DFT results

Within HISS+SOC, Ta substituting for Al in Ti2AlN in P63/mmc (1 in 8) is found to have a DOS within ~0.4 eV of EF of 0.325 states/eV per atom.
Within r2SCAN+SOC, Hf3In4 in P4/mbm is found to have a DOS within ~0.4 eV of EF of 0.626 states/eV per atom.